In2Al4N5P [P3m1], neutral indium vacancy (V_In) (4-fold site), 36-atom cell
functional: PBEsol
N(E) within ~0.4 eV of EF: 0.233 states/eV per atom